Calculated properties

Calculations on MoCo3Si4 (space group R3) with PBEsol yield a ΔE_f of -0.52 eV per atom.
Calculations on orthorhombic GaAg3Sr4 (space group Pmm2) with PET-MAD-S 1.6 (machine-learned potential) yield a ΔE_f of -0.33 eV per atom.
With r2SCAN, we obtain for trigonal InNi2CoSb (space group P3m1) a ΔE_f of 0.05 eV per atom.
Calculations on Y5Mn3Sb8 (space group R-3m) with MACE-MPA-0 (machine-learned potential) yield a ΔE_f of -0.57 eV per atom.
With mBEEF, we obtain for FePt5 (space group C2/m) (remark: doubtful: it includes the strain energy of another functional's geometry) a ΔE_f of 0.08 eV per atom.
With rev-vdW-DF2, we obtain for Zr2TaTe6 (space group C2/m) a ΔE_f of -0.69 eV per atom.
Calculations on CSe2 (space group R-3c) with MACE-MPA-0 (machine-learned potential) (remark: doubtful: it includes the strain energy of another functional's geometry) yield a ΔE_f of 0.63 eV per atom.
Calculations on La3YLu2O9 (space group P3m1) with WC (remark: doubtful: it includes the strain energy of another functional's geometry) yield a ΔE_f of -3.55 eV per atom.